Simulation summary

monoclinic KCrC4H4O10 (C2/m, No. 12), neutral Cr self-interstitial, periodic cell with 40 atoms; GW (G0W0 from r2SCAN); theoretical widest gap near the Fermi level 3.335 eV; theoretical gap between filled and empty levels 3.335 eV
M'-LuTaO4 (P2/c), Sr substituting for Lu, 1 in 4; r2SCAN+rVV10; theoretical widest gap near the Fermi level 4.639 eV; theoretical gap between filled and empty levels 0.000 eV